crystal	space group	functional	result
CoSb3P6O24	P1, triclinic	r2SCAN+U	Co 3d orbital occupancy per atom 6.7; occupied Co 3d band center relative to the valence band maximum -4.51 eV; Sb 5s orbital occupancy per atom 0.6; occupied Sb 5s band center relative to the valence band maximum -10.45 eV; Sb 5p orbital occupancy per atom 1.1; occupied Sb 5p band center relative to the valence band maximum -7.06 eV
C2H8Br2CdN4S2	Pnma, orthorhombic	r2SCAN+rVV10	V/N 13 Å³/atom
strontium cobalt vanadate	I41cd, tetragonal	r2SCAN+U	first-order pressure coefficient of the electronic gap -23.4 meV/GPa; calculated band-gap deformation potential dE_g/d ln V 2.20 eV; calculated volume deformation potential of the minimum direct band gap 2.20 eV; volume scaling exponent of the magnetic moment 0.08; bulk modulus (K) 94.0 GPa
BaMg2P2O8	P-3, trigonal	r²SCAN	energy above the hull (EAH) 26 meV atom⁻¹; E_coh per atom 5.63 eV/atom; ρ 3.13 g cm⁻³